Simulation summary

Ni4Au [R-3m] (at 4 GPa) was studied in HSE06 hybrid DFT (remark: doubtful: the cell isn't fully relaxed), where its electronic density of states near the Fermi level (within about 0.2 eV) equals 0.456 states/eV per atom, its spin polarization around the Fermi energy equals -51.74 % and its largest atomic spin magnetic moment equals 1.048 μB.